Simulation summary

Task: estimate the ωB97X-D3(BJ) result for gaseous TaClBr⁺ (triplet, cation of: bromochlorotantalum).
Answer: distance between Ta and Cl 2.198 angstrom, distance between Ta and Br 2.336 angstrom and Br–Ta–Cl interatomic angle 121 deg

Task: estimate the ωB97X-D3(BJ) result for gaseous TaCl(OEt) (name: chloro(ethoxo)tantalum) (remark: a ground state's spin is unsure).
Answer: distance between Ta and Cl 2.300 angstrom, distance between Ta and O 1.843 angstrom and Cl–Ta–O interatomic angle 175 deg

Task: estimate the ωB97X-D3(BJ) result for gaseous TaCl2I (name: dichloroiodotantalum) (remark: a ground state's spin is unsure).
Answer: Ta–Cl interatomic distance (central atom to ligand) 2.272 angstrom, distance between Ta and I 2.616 angstrom, bond angle ∠(Cl–Ta–Cl) 131 deg and Cl–Ta–I interatomic angle 115 deg

Q: What does ωB97X-D3(BJ) give for gaseous TaCl3I⁺ (singlet, cation of: trichloroiodotantalum)?
A: The Ta–Cl interatomic distance (central atom to ligand) is 2.206 angstrom, the distance between Ta and I is 2.521 angstrom, the bond angle ∠(Cl–Ta–Cl) is 110 deg and the Cl–Ta–I interatomic angle is 109 deg.